Simulation summary

GdBi2O4I (space group P4/mmm), at 2 GPa by PBEsol => change in volume -2.823 %
Cd6S3Se2Te (space group P4/mmm), at 6 GPa by PBE => change in volume -7.672 %
tetragonal Mo4Cu4NaK3N8 (space group I-4m2, No. 119), at a pressure of 4.5 GPa by PBE => change in volume -6.179 %
tetragonal CrN (chromium mononitride) (space group I4/mmm, No. 139), at a pressure of 10 GPa by PBEsol => change in volume -3.398 %
beta-InSe (space group P63/mmc), at 2 GPa by PBE+D3(BJ) => change in volume -5.744 %
rhombohedral ZnPbTe2 (space group R-3m, No. 166), at a pressure of 2 GPa by r²SCAN => change in volume -3.606 %
trigonal AlGaP2 (space group P3m1, No. 156), at a pressure of 8 GPa by r²SCAN => change in volume -7.302 %
K2Hg2BiSb (space group P-6m2), at 1 GPa by PBEsol => change in volume -5.641 %
tetragonal LiInO (space group P4/mmm, No. 123), at a pressure of 10 GPa by PBEsol => change in volume -10.10 %
trigonal Hf3SSe5 (space group P3m1, No. 156), at a pressure of 2 GPa by PBE+D3(BJ) => change in volume -4.779 %
hexagonal MoWN2Br2 (space group P-6m2, No. 187), at a pressure of 15 GPa by PBE+D3(BJ) => change in volume -10.07 %
tetragonal Sn2LaKO6 (space group P4/mmm, No. 123), at a pressure of 2.5 GPa by PBE => change in volume -1.676 %